Simulation summary

Compound	Case	Theory	Remark	Activation barrier from the adsorbed reactant [eV]
reaction Mo((CH3)3CN)2(N(CH3)2)2* → Mo(CH3C(CH2)(CH3)N)((CH3)3CN)(N(CH3)2)2* + H* on Mo(110) precovered with 4.6 NH per nm²	supercell area of 1.75 nm²	RPBE//rev-vdW-DF2	the reactant is unbound in this method, so this means little	0.90
reaction star-C4* → CCC* + C* on Al/Ir-terminated IrAl(110)	star-C4: three bare carbon atoms around a fourth	optB88-vdW//rev-vdW-DF2	the same calculation in rev-vdW-DF2 missed its lab check	0.71
decomposition of adsorbed CHCCHC(C)CHC to adsorbed CCHC(C)CHC and adsorbed CH on the Ru(10-11) surface	-	rev-vdW-DF2	this method missed its lab check	0.63
reaction Pt(CH3)3(Cp)* → Pt(CH3)2(Cp)* + CH3* on Si-terminated PtSi(011) (axes b < a < c)	-	RPBE//rev-vdW-DF2	the reactant is unbound in this method, so this means little	0.52